Computed values

[r²SCAN ΔSCF on r²SCAN+rVV10 geometries] (2×2)-O_hcp/Ru(0001) at θ_O = 0.25, C atom (bonded to 2 H and 2 C; one of 2 alike) of intact adsorbed (benzene)(1,3-cyclohexadiene)ruthenium, coverage 0.99 per nm² (remark: not checked against measurements): initial-state part of the C 1s shift (relative to C bonded to 2 H and 2 C in gaseous Ru(C6H6)(chd), after adding the adsorbate-free surface's work function) = 1.25 eV
[r²SCAN ΔSCF on r²SCAN+rVV10 geometries] amorphous InGaZnO4 with 6.9 OH groups/nm², C atom (bonded to 2 O and C) of intact adsorbed acetic acid, coverage 0.86 per nm² (remark: not checked against measurements; one small patch, and a learned potential made the glass; the surface is metastable, as it has a lower form): initial-state part of the C 1s shift (relative to C bonded to 2 O and C in gaseous AcOH) = 0.78 eV
[r²SCAN ΔSCF on r²SCAN+rVV10 geometries] bare CoSi2(111), ending in a Si-Co-Si trilayer, C atom (bonded to 3 H and C) of intact adsorbed BuSH, coverage 0.91 per nm² (remark: not checked against measurements): initial-state part of the C 1s shift (relative to C bonded to 3 H and C in gaseous BuSH, after adding the adsorbate-free surface's work function) = 0.75 eV
[r²SCAN ΔSCF] α-Al2O3 (space group R-3c), C on Al's site next to C on O's site, charge -1, atom: C with 1 C at 1.32 Å and 3 Al at 1.94 to 2.08 Å, part of the defect (remark: such values missed their lab check): initial-state part of the C 1s shift (relative to C on Al's site at charge +1) = -10.19 eV